Simulation summary

Q: What does LDA give for a freestanding sheet of HfO2 (P-3m1, #164) (1-layer)?
A: The electron affinity is 3.19 eV.
In experiments on HfO2 (phase not stated), the electron affinity is 2.5 eV.

Q: What does PBE give for a pyrite FeS2(001) slab (7.9-Å-thick slab) (remark: doubtful)?
A: The electron affinity is 4.34 eV.

Q: What does PBEsol give for an ordered Zr0.5Ti0.5O2(001) slab (P2/c, #13) (10.2-Å-thick slab)?
A: The electron affinity is 3.84 eV.

Q: What does PBE+D3(BJ) give for a film, in (110) orientation, of GaP (ca. 10 Å thick, outermost phosphorus exchanged for nitrogen)?
A: The electron affinity is 4.83 eV.